With GGA-PBEsol, we obtain for iron at the gallium position (Fe_Ga) (next to 4 N) in trigonal Ga2AlN2P (#156) (on 1 of 8 sublattice sites) a D(E) averaged from about 0.4 eV below to about 0.4 eV above EF of 0.201 states/eV per atom, a spin polarisation of the electronic states near the Fermi level of -63.04 %, a total spin magnetic moment of the cell of 4.274 Bohr magnetons and a maximum local spin moment of 3.253 Bohr magnetons.
Calculations on a slab cut parallel to the (110) plane of La3PdZn (roughly 10 angstroms thick, using the ordered phase's crystallographic axes, outermost lanthanum atoms replaced by yttrium) with vdW-DF-C09 yield an electron work function of 2.42 eV.
Calculations on a neutral antimony vacancy (V_Sb) in orthorhombic Hf3Pd4Bi2Sb2 (#42) (33-atom cell, μi = μi(pure element)) with r²SCAN yield a formation energy of 4.31 eV.
Calculations on Cr substituting for Ni in NiTa2O6 (P42/mnm) (25% Cr) with PBE0 (remark: doubtful: the moment doesn't fit the electron count, so bands are partly filled on this k-mesh) yield a calculated largest spacing between adjacent energy levels near the Fermi level of 3.002 eV, a calculated energy separation between the highest filled and lowest empty states of 0.000 eV, a total spin magnetic moment of the cell of 9 Bohr magnetons and a maximum local spin moment of 2.880 Bohr magnetons.
Calculations on AcScO3 (Imma) with HISS yield a calculated largest spacing between adjacent energy levels near the Fermi level of 6.487 eV and a calculated energy separation between the highest filled and lowest empty states of 6.487 eV.
With HSE06, we obtain for tetragonal Pb6SnSe2Te5 (#107) (remark: doubtful: it includes the strain energy of another functional's geometry) a ΔHf of -0.46 eV atom⁻¹.
With AM05, we obtain for a (100) slab of tetragonal Ag4Cu (#129) (11.4 Å thick) an electron work function of 4.05 eV.
Calculations on the (101) surface of VNi (P4/nmm) (10.3 Å film) with PET-OMat-S (machine-learned potential) yield an E_surf of 2.86 J m-2.
With GGA-PBEsol, we obtain for the (001) surface of Y2Te3 (Fddd) (6.4 Å film) an E_surf of 0.47 J m-2.
With LDA, we obtain for a (100) slab of monoclinic Pb4SnSSe4 (#12) (12.3 Å thick) (remark: doubtful: it includes the strain energy of another functional's geometry) an E_surf of 0.50 J m-2.
With optB88-vdW, we obtain for rhombohedral ordered Lu2Zr0.5Ti1.5O7 (#166) an electron band mass of 0.93 m_0.
With GGA-PBEsol, we obtain for a sheet of GeO a valence band maximum below the vacuum level of 5.72 eV.